Calculated properties

Q: What does r²SCAN give for a substrate-free layer, 3.07 nm thick, parallel to the (111) plane of CoSi2 (space group No. 225) (30 atomic layers, both faces Si-terminated and cut 0.77 Å above the next Co layer, with 8.2 H atoms/nm² adsorbed in an ordered layer on the top face, 300 K, current along [10-1], by projection on atomic spheres)?
A: The fraction of the ballistic conductance carried by layer 30 from the top (Si) is 2.0 %.

Q: What does r²SCAN give for a free-standing 0.61 nm thick (110) film of NiAl (space group Pm-3m) (3 atomic layers, 300 K, current along [001], by projection on atomic spheres)?
A: The proportion of the total ballistic conductance G_bal on the Al and Ni atoms of plane 1 from the top is 35.1 % and the proportion of the total ballistic conductance G_bal on the Al and Ni atoms of plane 2 from the top is 29.9 %.

Q: What does r²SCAN give for a freestanding [110]-oriented nanowire, 0.82 nm in diameter, of Ir (space group No. 225) (10 atoms per repeat, 300 K, current along the wire, by projection on atomic spheres) (remark: magnetic here, unlike the bulk, perhaps spuriously; functionals differ widely on its moments)?
A: The proportion of the total ballistic conductance G_bal on atoms with reduced coordination is 81.0 %.

Q: What does r²SCAN give for a substrate-free layer, 1.9 nm thick, parallel to the (110) plane of RuAl (space group No. 221) (9 atomic layers, with 7.9 O atoms/nm² adsorbed in an ordered layer on the top face, 300 K, current along [001], by projection on atomic spheres) (remark: magnetic here, unlike the bulk, perhaps spuriously; functionals differ widely on its moments)?
A: The proportion of the total ballistic conductance G_bal in the oxygen adlayer is 0.6 %, the proportion of the total ballistic conductance G_bal on the Al and Ru atoms of plane 1 from the top is 10.7 %, the proportion of the total ballistic conductance G_bal on the Al and Ru atoms of plane 2 from the top is 10.9 %, the proportion of the total ballistic conductance G_bal on the Al and Ru atoms of plane 3 from the top is 8.8 %, the proportion of the total ballistic conductance G_bal on the Al and Ru atoms of plane 4 from the top is 12.2 % and the proportion of the total ballistic conductance G_bal on the Al and Ru atoms of plane 5 from the top is 11.6 %.

Task: estimate the r²SCAN result for a substrate-free layer, 0.65 nm thick, parallel to the (100) plane of TiSi (space group No. 62) (8 atomic layers, both faces Ti-terminated and cut 0.86 Å above the next Si layer, 300 K, current along [010], by projection on atomic spheres) (remark: very sensitive to the Fermi level).
Answer: fraction of the ballistic conductance carried by layer 7 from the top (Si) 2.8 % and fraction of the ballistic conductance carried by layer 8 from the top (Ti) 27.7 %

Task: estimate the r²SCAN result for a substrate-free layer, 1.07 nm thick, parallel to the (001) plane of TiSi2 (space group No. 70) (with a the shortest axis and c the longest, 5 atomic layers, with 5.1 O atoms/nm² adsorbed in an ordered layer on the top face, 300 K, current along [1-10], by projection on atomic spheres).
Answer: proportion of the total ballistic conductance G_bal in the oxygen adlayer 1.6 %, proportion of the total ballistic conductance G_bal on the Ti and Si atoms of plane 1 from the top 27.8 %, proportion of the total ballistic conductance G_bal on the Ti and Si atoms of plane 2 from the top 18.6 %, proportion of the total ballistic conductance G_bal on the Ti and Si atoms of plane 3 from the top 15.0 %, proportion of the total ballistic conductance G_bal on the Ti and Si atoms of plane 4 from the top 14.6 % and proportion of the total ballistic conductance G_bal on the Ti and Si atoms of plane 5 from the top 22.3 %

Task: estimate the r²SCAN result for a substrate-free layer, 1.17 nm thick, parallel to the (11-20) plane of TaN (space group No. 187) (8 atomic layers, 300 K, current along [0001], by projection on atomic spheres) (remark: magnetic here, unlike the bulk, perhaps spuriously; functionals differ widely on its moments; another spin state competes).
Answer: proportion of the total ballistic conductance G_bal on the Ta and N atoms of plane 7 from the top 13.1 % and proportion of the total ballistic conductance G_bal on the Ta and N atoms of plane 8 from the top 27.7 %

Task: estimate the r²SCAN result for a substrate-free layer, 0.66 nm thick, parallel to the (100) plane of CoSi (space group No. 198) (12 atomic layers, both faces Co/Si-terminated and cut 1.32 Å above the next Co/Si layer, 300 K, current along the less conductive in-plane <100> axis, by projection on atomic spheres) (remark: magnetic here, unlike the bulk, perhaps spuriously; functionals differ widely on its moments).
Answer: fraction of the ballistic conductance carried by layer 7 from the top (Co) 13.9 %, fraction of the ballistic conductance carried by layer 8 from the top (Si) 1.3 %, fraction of the ballistic conductance carried by layer 9 from the top (Si) 1.5 %, fraction of the ballistic conductance carried by layer 10 from the top (Co) 15.8 %, fraction of the ballistic conductance carried by layer 11 from the top (Co) 17.9 % and fraction of the ballistic conductance carried by layer 12 from the top (Si) 3.2 %

Q: What does r²SCAN give for a substrate-free layer, 0.68 nm thick, parallel to the (110) plane of WSi2 (space group No. 139) (3 atomic layers, with 5.6 Cl atoms/nm² adsorbed in an ordered layer on the top face, 300 K, current along [1-1-1], by projection on atomic spheres) (remark: magnetic here, unlike the bulk, perhaps spuriously)?
A: The proportion of the total ballistic conductance G_bal in the chlorine adlayer is 6.5 %, the proportion of the total ballistic conductance G_bal on the W and Si atoms of plane 1 from the top is 34.7 %, the proportion of the total ballistic conductance G_bal on the W and Si atoms of plane 2 from the top is 10.5 % and the proportion of the total ballistic conductance G_bal on the W and Si atoms of plane 3 from the top is 48.3 %.

Task: estimate the r²SCAN result for a substrate-free layer, 0.8 nm thick, parallel to the (0001) plane of MoP (space group No. 187) (5 atomic layers, both faces Mo-terminated, 300 K, current along [11-20], by projection on atomic spheres) (remark: magnetic here, unlike the bulk, perhaps spuriously; functionals differ widely on its moments).
Answer: fraction of the ballistic conductance carried by layer 1 from the top (Mo) 32.8 %, fraction of the ballistic conductance carried by layer 2 from the top (P) 1.1 % and fraction of the ballistic conductance carried by layer 3 from the top (Mo) 32.2 %

Task: estimate the r²SCAN result for a substrate-free layer, 1.1 nm thick, parallel to the (100) plane of Mo (space group No. 229) (7 atomic layers, with 10.1 H atoms/nm² adsorbed in an ordered layer on the top face, 300 K, current along [001], by projection on atomic spheres).
Answer: layer-resolved ballistic conductance fraction (layer 6 from the top) 7.1 % and layer-resolved ballistic conductance fraction (layer 7 from the top) 32.0 %

Task: estimate the r²SCAN result for a substrate-free layer, 1.35 nm thick, parallel to the (110) plane of Rh (space group No. 225) (10 atomic layers, 300 K, current along [1-10], by projection on atomic spheres) (remark: magnetic here, unlike the bulk, perhaps spuriously; functionals differ widely on its moments).
Answer: layer-resolved ballistic conductance fraction (layer 1 from the top) 10.3 %, layer-resolved ballistic conductance fraction (layer 2 from the top) 9.9 %, layer-resolved ballistic conductance fraction (layer 3 from the top) 9.3 %, layer-resolved ballistic conductance fraction (layer 4 from the top) 11.1 % and layer-resolved ballistic conductance fraction (layer 5 from the top) 9.3 %

Task: estimate the r²SCAN result for a substrate-free layer, 4.12 nm thick, parallel to the (0001) plane of WC (space group No. 187) (29 atomic layers, both faces W-terminated, 300 K, current along [11-20], by projection on atomic spheres).
Answer: fraction of the ballistic conductance carried by layer 13 from the top (W) 5.0 %, fraction of the ballistic conductance carried by layer 14 from the top (C) 1.0 % and fraction of the ballistic conductance carried by layer 15 from the top (W) 5.0 %

Task: estimate the r²SCAN result for a substrate-free layer, 0.76 nm thick, parallel to the (110) plane of Cu (space group No. 225) (6 atomic layers, with 5.5 N atoms/nm² adsorbed in an ordered layer on the top face, 300 K, current along [1-10], by projection on atomic spheres) (remark: the adsorbed layer is unstable against desorbing as molecules).
Answer: proportion of the total ballistic conductance G_bal in the nitrogen adlayer 7.1 %, layer-resolved ballistic conductance fraction (layer 1 from the top) 11.9 %, layer-resolved ballistic conductance fraction (layer 2 from the top) 13.3 %, layer-resolved ballistic conductance fraction (layer 3 from the top) 14.5 %, layer-resolved ballistic conductance fraction (layer 4 from the top) 20.4 % and layer-resolved ballistic conductance fraction (layer 5 from the top) 16.2 %

Q: What does r²SCAN give for a free-standing 4.02 nm thick (110) film of IrAl (space group Pm-3m) (19 atomic layers, 300 K, current along [001], by projection on atomic spheres)?
A: The proportion of the total ballistic conductance G_bal on the Al and Ir atoms of plane 7 from the top is 4.1 %, the proportion of the total ballistic conductance G_bal on the Al and Ir atoms of plane 8 from the top is 4.1 %, the proportion of the total ballistic conductance G_bal on the Al and Ir atoms of plane 9 from the top is 4.0 % and the proportion of the total ballistic conductance G_bal on the Al and Ir atoms of plane 10 from the top is 3.8 %.

Task: estimate the r²SCAN result for a substrate-free layer, 1.43 nm thick, parallel to the (111) plane of Au (space group No. 225) (6 atomic layers, 300 K, current along [10-1], by projection on atomic spheres).
Answer: layer-resolved ballistic conductance fraction (layer 1 from the top) 17.7 %, layer-resolved ballistic conductance fraction (layer 2 from the top) 16.1 % and layer-resolved ballistic conductance fraction (layer 3 from the top) 16.3 %

Q: What does r²SCAN give for a substrate-free layer, 1.17 nm thick, parallel to the (100) plane of NbP (space group No. 109) (7 atomic layers, 300 K, current along [010], by projection on atomic spheres) (remark: magnetic here, unlike the bulk, perhaps spuriously; functionals differ widely on its moments)?
A: The proportion of the total ballistic conductance G_bal on the Nb and P atoms of plane 1 from the top is 20.4 %, the proportion of the total ballistic conductance G_bal on the Nb and P atoms of plane 2 from the top is 12.7 %, the proportion of the total ballistic conductance G_bal on the Nb and P atoms of plane 3 from the top is 12.5 % and the proportion of the total ballistic conductance G_bal on the Nb and P atoms of plane 4 from the top is 8.8 %.

Task: estimate the r²SCAN result for a substrate-free layer, 4.1 nm thick, parallel to the (0001) plane of Os (space group No. 194) (19 atomic layers, 300 K, current along [11-20], by projection on atomic spheres) (remark: a lower magnetic state may have been missed).
Answer: layer-resolved ballistic conductance fraction (layer 7 from the top) 5.1 %, layer-resolved ballistic conductance fraction (layer 8 from the top) 5.1 %, layer-resolved ballistic conductance fraction (layer 9 from the top) 5.1 % and layer-resolved ballistic conductance fraction (layer 10 from the top) 5.1 %

Q: What does r²SCAN give for a free-standing 1.97 nm diameter [110] nanowire of NiSi2 (space group Fm-3m) (89 atoms per repeat, as Ni30Si59, 300 K, current along the wire, by projection on atomic spheres) (remark: the k-mesh may miscount a channel)?
A: The proportion of the total ballistic conductance G_bal on atoms with reduced coordination is 60.0 %.

Q: What does r²SCAN give for a substrate-free layer, 1.15 nm thick, parallel to the (100) plane of ZrN (space group No. 225) (5 atomic layers, 300 K, current along [011], by projection on atomic spheres)?
A: The proportion of the total ballistic conductance G_bal on the Zr and N atoms of plane 1 from the top is 19.4 %, the proportion of the total ballistic conductance G_bal on the Zr and N atoms of plane 2 from the top is 21.5 % and the proportion of the total ballistic conductance G_bal on the Zr and N atoms of plane 3 from the top is 18.2 %.

Q: What does r²SCAN give for a freestanding [010]-oriented nanowire, 0.8 nm in diameter, of NiSi (space group No. 62) (14 atoms per repeat, as Ni7Si7, 300 K, current along the wire, by projection on atomic spheres) (remark: partly reconstructed from the ideal cut; magnetic here, unlike the bulk, perhaps spuriously; functionals differ widely on its moments; its moments gain little, and may vanish with more k-points)?
A: The proportion of the total ballistic conductance G_bal on atoms with reduced coordination is 88.0 %.

Q: What does r²SCAN give for a free-standing 0.66 nm thick (100) film of Ta (space group Im-3m) (4 atomic layers, 300 K, current along [001], by projection on atomic spheres)?
A: The layer-resolved ballistic conductance fraction (layer 1 from the top) is 34.0 % and the layer-resolved ballistic conductance fraction (layer 2 from the top) is 16.0 %.

Q: What does r²SCAN give for a substrate-free layer, 1.12 nm thick, parallel to the (101) plane of CuAl2 (space group No. 140) (18 atomic layers, both faces Al-terminated and cut 0.34 Å above the next Cu layer, 300 K, current along [1-1-1], by projection on atomic spheres) (remark: partly reconstructed from the ideal cut)?
A: The fraction of the ballistic conductance carried by layer 1 from the top (Al) is 4.1 %, the fraction of the ballistic conductance carried by layer 2 from the top (Cu) is 8.6 %, the fraction of the ballistic conductance carried by layer 3 from the top (Al) is 3.6 %, the fraction of the ballistic conductance carried by layer 4 from the top (Al) is 3.4 %, the fraction of the ballistic conductance carried by layer 5 from the top (Cu) is 9.0 % and the fraction of the ballistic conductance carried by layer 6 from the top (Al) is 3.5 %.

Task: estimate the r²SCAN result for a substrate-free layer, 3.05 nm thick, parallel to the (10-10) plane of Ru (space group No. 194) (26 atomic layers, both faces Ru-terminated and cut 0.78 Å above the next layer, 300 K, current along [1-210], by projection on atomic spheres) (remark: magnetic here, unlike the bulk, perhaps spuriously; functionals differ widely on its moments).
Answer: layer-resolved ballistic conductance fraction (layer 25 from the top) 4.9 % and layer-resolved ballistic conductance fraction (layer 26 from the top) 5.2 %